Mg3SSe2 (Cc) | MACE-MPA-0 (machine-learned potential) (remark: without LO-TO splitting) | highest-frequency Γ mode without LO–TO splitting 309 cm⁻¹
Zr3S2Se4 (P3m1) | SCAN (remark: doubtful: it includes the strain energy of another functional's geometry) | ΔHf -1.62 eV per atom
In3GaN4 (P-4m2), Pb substituting for Ga, 1 in 8 | r2SCAN meta-GGA | cell length a 3.456 Å | c 9.848 Å | average nearest-neighbor distance at the 4-coordinate dopant site 2.278 Å | ΔV/V (per-atom volumes) 1.716 %
BaSr2AlO (Pmmm), neutral vacancy on the strontium sublattice, 30-site supercell, all Δμ = 0 relative to the elemental phases | DFT-LDA | energy of formation 1.53 eV
Ca3Pt7Zn2 (C2/m), silver at the zinc position, substituted fraction x = 1/6 | DFT (PBEsol) | electronic density of states near the Fermi level (within about 0.4 eV) 0.521 states/eV per atom
SrAl4O7 (C2/c), hafnium at the strontium position, substituted fraction x = 1/4 | DFT (PBEsol) (remark: doubtful: the moment doesn't fit the electron count, so bands are partly filled on this k-mesh) | calculated largest energy gap near the Fermi level 3.448 eV | calculated energy separation between the highest filled and lowest empty states 0.000 eV [experiment: SrAl4O7 (C2/c): optical gap = 5.11 eV (powder, doped with 15% Dy3+, combustion synthesis, UV absorption)]
MoCuAl4 (P4/mmm), Fe substituting for Cu, 1 in 4 | r²SCAN+rVV10 | electronic density of states near the Fermi level (within about 0.4 eV) 0.501 states/eV per atom | electron spin polarization in an energy window around EF -5.36 % | total spin magnetic moment of the cell 3.375 μ_B | largest single-site spin moment (m_max) 1.971 μ_B
BaSrAl4 (F-43m), neutral vacancy on the barium sublattice, 24-atom host supercell | HSE06 hybrid DFT | electronic density of states near the Fermi level (within about 0.4 eV) 0.467 states/eV per atom